When Sn7C (space group Cm) is calculated with r2SCAN, the crystal density is 5.894 g/cm^3, the average nearest-neighbor distance is 2.532 Å, the cell parameter a is 16.11 Å, the unit-cell edge length b is 4.391 Å, the unit-cell edge length c is 7.482 Å and the cell angle beta (conventional cell) is 116.2 degrees.
We ran r2SCAN on Nb6MoRh (space group No. 65) and found that its crystal density is 9.225 g/cm^3, its average nearest-neighbor distance is 2.784 Å, its cell parameter a is 6.482 Å, its unit-cell edge length b is 9.254 Å, its unit-cell edge length c is 4.539 Å and its Nb-site bond distance averaged over the first neighbor shell is 2.894 Å.